Simulation summary

According to HSE, the (V_La + N_O) complex in A-La₂O₃ (charge +1, spin 1/2, on the O site with 4 La at a mean 2.39 Å, about C1 symmetry, nucleus: La with 7 O at 2.36 to 2.67 Å, 3.93 Å from the atom with the most spin) (remark: the isotropic part lacks core polarization) has an isotropic ¹³⁹La hyperfine coupling a of 7.02 MHz and an axial ¹³⁹La hyperfine coupling b (A∥ = a + 2b) of 1.64 MHz.